DFT results

crystal & case & method & remark & result \\
\hline
gaseous Rh(NMe2)⁺ & quartet, cation of: (dimethylamido)rhodium & ωB97X-D3(BJ) & a ground state's spin is unsure & ZPVE 2.194 eV \\
gaseous GeH(OMe) & name: hydrido(methoxo)germanium & ωB97X-D3(BJ) & - & ZPVE 1.322 eV; min. harmonic vib. freq. 132 1/cm; largest harmonic wavenumber 3115 1/cm \\
gaseous SeO2(OH)⁺ & singlet, cation of: hydroxodioxoselenium & ωB97X-D3(BJ) & - & ZPVE 0.564 eV; min. harmonic vib. freq. 246 1/cm; largest harmonic wavenumber 3617 1/cm \\
gaseous V(OH)⁻ & quartet, anion of: hydroxovanadium & ωB97X-D3(BJ) & - & ZPVE 0.309 eV \\
gaseous Zr(OMe)4 & name: tetramethoxozirconium & ωB97X-D3(BJ) & - & ZPVE 4.516 eV \\
gaseous CF3C≡CF & name: tetrafluoropropyne & ωB97X-D3(BJ) & - & ZPVE 0.735 eV; min. harmonic vib. freq. 115 1/cm; largest harmonic wavenumber 2498 1/cm \\
gaseous (CH2SiCl2)2⁻ & doublet, anion of: 1,1,3,3-tetrachloro-1,3-disilacyclobutane & ωB97X-D3(BJ) & - & ZPVE 1.665 eV \\
gaseous B(CO)⁺ & singlet, cation of: carbonylboron & ωB97X-D3(BJ) & - & ZPVE 0.193 eV \\
gaseous CoFCl & name: chlorofluorocobalt & ωB97X-D3(BJ) & - & ZPVE 0.083 eV \\
gaseous GeH2(C2H4) & name: (ethylene)dihydridogermanium & ωB97X-D3(BJ) & - & ZPVE 1.852 eV \\
gaseous Mo(NMe2)3⁻ & triplet, anion of: tris(dimethylamido)molybdenum & ωB97X-D3(BJ) & - & ZPVE 6.586 eV \\
gaseous InH2(NiPr2)⁺ & doublet, cation of: (diisopropylamido)dihydridoindium & ωB97X-D3(BJ) & - & ZPVE 5.644 eV \\
gaseous PtCl2(CO)⁻ & doublet, anion of: carbonyldichloroplatinum & ωB97X-D3(BJ) & - & ZPVE 0.276 eV; min. harmonic vib. freq. 78 1/cm; largest harmonic wavenumber 2094 1/cm \\
gaseous SiH3(NMe2) & name: (dimethylamino)silane & ωB97X-D3(BJ) & - & ZPVE 2.941 eV \\
gaseous BiOCl & name: chlorooxobismuth & ωB97X-D3(BJ) & - & ZPVE 0.085 eV \\
gaseous BCl2(NSi2H6)⁺ & doublet, cation of: dichloro(disilylamino)borane & ωB97X-D3(BJ) & - & ZPVE 1.719 eV \\
gaseous YI2 & name: yttrium diiodide & ωB97X-D3(BJ) & - & ZPVE 0.030 eV \\
gaseous GeCl3(OH) & name: trichloro(hydroxy)germane & ωB97X-D3(BJ) & - & ZPVE 0.496 eV; min. harmonic vib. freq. 108 1/cm; largest harmonic wavenumber 3880 1/cm \\
gaseous LuBr⁺ & doublet, cation of: lutetium monobromide & ωB97X-D3(BJ) & - & ZPVE 0.018 eV; harmonic frequency ω$_e$ 297 1/cm \\
gaseous Ru(OMe)3⁻ & triplet, anion of: trimethoxoruthenium & ωB97X-D3(BJ) & a ground state's spin is unsure & ZPVE 3.336 eV \\
gaseous SiH3(tBu)⁺ & doublet, cation of: (tert-butyl)silane & ωB97X-D3(BJ) & - & ZPVE 3.938 eV \\
gaseous TiH2F2 & name: difluorodihydridotitanium & ωB97X-D3(BJ) & - & ZPVE 0.462 eV; min. harmonic vib. freq. 187 1/cm; largest harmonic wavenumber 1869 1/cm \\
gaseous MoO2MeCl & name: chloro(methyl)dioxomolybdenum & ωB97X-D3(BJ) & - & ZPVE 1.196 eV; min. harmonic vib. freq. 131 1/cm; largest harmonic wavenumber 3166 1/cm \\
gaseous SO2(OH)⁺ & singlet, cation of: hydroxodioxosulfur & ωB97X-D3(BJ) & - & ZPVE 0.656 eV; min. harmonic vib. freq. 462 1/cm; largest harmonic wavenumber 3591 1/cm \\
gaseous LaCp⁺ & doublet, cation of: (cyclopentadienyl)lanthanum & ωB97X-D3(BJ) & - & ZPVE 2.266 eV \\
gaseous AuMe2⁻ & singlet, anion of: dimethylgold & ωB97X-D3(BJ) & - & ZPVE 1.882 eV \\
gaseous AlF2(NH2)⁺ & doublet, cation of: amidodifluoroaluminium & ωB97X-D3(BJ) & - & ZPVE 0.814 eV; min. harmonic vib. freq. 144 1/cm; largest harmonic wavenumber 3518 1/cm \\
gaseous Ga(SMe)3⁻ & doublet, anion of: tris(methanethiolato)gallium & ωB97X-D3(BJ) & - & ZPVE 3.187 eV \\
gaseous InMe2(SMe) & name: (methanethiolato)dimethylindium & ωB97X-D3(BJ) & - & ZPVE 3.004 eV \\
gaseous GeHI3⁻ & doublet, anion of: triiodogermane & ωB97X-D3(BJ) & - & ZPVE 0.251 eV; min. harmonic vib. freq. 15 1/cm; largest harmonic wavenumber 2047 1/cm \\
gaseous InCl2 & name: indium dichloride & ωB97X-D3(BJ) & - & ZPVE 0.050 eV \\
gaseous AlHMeCl⁻ & doublet, anion of: chlorohydrido(methyl)aluminium & ωB97X-D3(BJ) & - & ZPVE 1.155 eV; min. harmonic vib. freq. 125 1/cm; largest harmonic wavenumber 3101 1/cm \\